Calculated properties

Within MACE-MPA-0+D3(BJ) (machine-learned potential), the neutral As(In) defect in ZB indium monoarsenide (supercell of 32 atoms, under arsenic-rich conditions) is found to have a defect formation energy of 1.1 eV.
HfZr2TiO8 in I-4, tetragonal was studied in MACE-MPA-0+D3(BJ) (machine-learned potential), where its enthalpy of formation equals -3.5 eV/atom.
The Cl(C) defect (site 3 of 3) in Hf6C5 in C2/m, monoclinic (20% Cl-doped) was studied in r2SCAN+rVV10, where its average DOS within approximately ±0.4 eV of the Fermi level equals 0.296 states/eV per atom.
Within PBE+D3(BJ), the Br(Se) defect (6-fold site) in ScSbSe2Te in R3m, rhombohedral (substituted fraction x = 1/14) is found to have an energy of substitution of 0.4 eV.
Within PW91, the (001) facet of pyrite-type zinc disulfide (film 6.0 angstroms in thickness) is found to have a specific surface energy of 0.2 J m-2.
A free-standing 2D crystal of 3R-molybdenum(IV) selenide in R3m, rhombohedral (2-layer slab) was studied in DFT (LDA), where its cleaving energy equals 0.3 J m-2.
The (110) facet of thortveitite (scandium pyrosilicate) in C2/m, monoclinic (film 10.2 angstroms in thickness) was studied in DFT-PBE, where its specific surface energy equals 0.8 J m-2.
A free-standing 2D crystal of BiSb3Se3STe2 was studied in DFT-PBEsol (remark: doubtful), where its VBM depth below vacuum equals 5.8 eV.